Simulation summary

With r2SCAN+rVV10, we obtain for tetragonal NaMnP (P4/nmm) a formation enthalpy of -0.70 eV/atom.